{"formula": "CeAgPb(10-10)", "sg": "No. 186", "case": "8.4 Å film", "xc": "PET-OMat-S (machine-learned potential)", "surface formation energy [J/m^2]": 0.6}
{"formula": "TaNbW2(110)", "sg": "No. 225", "case": "6.8 Å film", "xc": "DFT-r2SCAN", "average nearest-neighbor distance ⟨dNN⟩ [Å]": 2.764, "slab thickness between the outermost nuclei [Å]": 4.550, "separation of the closest pair of atoms [Å]": 2.746}
{"formula": "delafossite CuAlO2", "sg": "R-3m", "case": "Ga substituting for Cu, 1 in 7", "xc": "DFT-HSE06", "remark": "doubtful: it includes the strain energy of another functional's geometry", "substitution energy E_sub [eV]": 0.8}
{"formula": "ZrTi3B2", "sg": "No. 8", "xc": "optB88-vdW", "ΔHf [eV/atom]": -0.5}
{"formula": "Sc5Si3", "sg": "No. 193", "case": "Lu_Sc (15-fold site), 1 in 30", "xc": "DFT-r2SCAN", "density of states within about 0.4 eV of the Fermi energy [states/eV per atom]": 0.599}
{"formula": "IrRhPd(10-10)", "sg": "No. 164", "case": "9.4 Å film", "xc": "r2SCAN+SOC", "work function [eV]": 5.1}
{"formula": "Rh4Zn3Sb(100)", "sg": "No. 139", "case": "8.6 Å film", "xc": "DFT-r2SCAN", "density of states within about 0.2 eV of the Fermi energy [states/eV per atom]": 0.452}
{"formula": "Ga4As3Sb", "sg": "No. 25", "case": "neutral V_As (site 2 of 2), 32-atom cell, from the pure elements", "xc": "DFT-HSE06", "remark": "doubtful: it includes the strain energy of another functional's geometry", "defect formation enthalpy ΔHf [eV]": 3.6}
{"formula": "Rb2ReBr6", "sg": "No. 225", "case": "neutral Re_i, 36-atom cell", "xc": "r2SCAN+rVV10", "remark": "not the ground state", "total spin magnetic moment of the cell [μ_B]": 9, "largest single-site spin moment (m_max) [μ_B]": 2.173}
{"formula": "hexagonal close-packed Sn(11-20)", "case": "10.1 Å film", "xc": "DFT-PBEsol", "remark": "doubtful", "density of states within about 0.2 eV of the Fermi energy [states/eV per atom]": 0.586}
{"formula": "H8CdCuO4Cl4", "sg": "No. 2", "case": "neutral V_H (site 3 of 4), 36-atom cell", "xc": "vdW-DF-cx", "total spin magnetic moment of the cell [μ_B]": 1, "largest single-site spin moment (m_max) [μ_B]": 0.522}
{"formula": "Ir3Co5Ni2", "sg": "No. 156", "xc": "DFT-PBEsol", "ΔHf [eV/atom]": 0.1}